1. wolframite-type ScTaO4, As_O defect (next to 2 Sc and 1 Ta), 1 of 16 replaced: HSE06 hybrid DFT substitution energy 8.30 eV
2. D022 VAl3, Mn_Al defect (site 2 of 2), 1 of 27 replaced: HSE06 hybrid DFT (remark: doubtful) substitution energy 0.76 eV
3. Si2Se, S_Se defect in a sheet, 1 of 16 replaced: DFT (PBEsol) substitution energy -0.28 eV
4. Co4Al13 (No. 58), Ga_Al defect (site 8 of 15), 1 of 78 replaced: MACE-MPA-0 (machine-learned potential) substitution energy 0.25 eV
5. Ti2Rh (No. 139), Pd_Rh defect, 1 of 9 replaced: TM (remark: doubtful: it includes the strain energy of another functional's geometry) substitution energy 0.72 eV
6. zincblende BeS, Si_Be defect, 1 of 27 replaced: r2SCAN meta-GGA substitution energy 5.27 eV
7. BeCdGe2P4 (I-4), Hg substituting for Cd, 1 in 5: MACE-MPA-0 (machine-learned potential) substitution energy 0.42 eV
8. Cd2SSe (Pmm2), Hg substituting for Cd (site 5 of 6), 1 in 16: r²SCAN+SOC (remark: doubtful: it includes the strain energy of another functional's geometry) substitution energy 1.07 eV
9. TiCuAl6 (P4/mmm), Mg substituting for Ti, 1 in 4: BLYP (remark: doubtful: it includes the strain energy of another functional's geometry) substitution energy 1.02 eV
10. PtNiCuAl3 (No. 156), Ag_Cu defect, 1 of 6 replaced: PET-OMAD-S (machine-learned potential) substitution energy 0.61 eV
11. cubic perovskite SrFeO3 (No. 221), vanadium-on-Fe substitution, 1 of 7 replaced: r2SCAN meta-GGA substitution energy -4.23 eV
12. W3P (No. 5), Te_P defect, 1 of 8 replaced: DFT (PBEsol) substitution energy 4.63 eV
13. HgZn3Se4 (P3m1), Ag substituting for Hg, 1 in 4: MACE-MPA-0 (machine-learned potential) substitution energy 0.32 eV
14. stannite Cu2ZnSnS4, Zr_Zn defect, 1 of 4 replaced: DFT (PBEsol) substitution energy -0.64 eV
15. LiSc2NbN4 (No. 42), C_N defect (next to 1 Li, 1 Nb and 4 Sc), 1 of 16 replaced: r2SCAN meta-GGA substitution energy 4.15 eV
16. In5GaP3As3 (No. 25), Te_P defect (site 3 of 3), 1 of 6 replaced: HSE06 hybrid DFT (remark: doubtful) substitution energy 0.92 eV